Computed values

* ZnIn₂TeS₃ in P2/m, No. 10: r²SCAN+rVV10 shear modulus 18 GPa, Young's modulus 47 GPa
* NiVTe2 in Pmna: DFT (r2SCAN) volume 23.1 Å³ per atom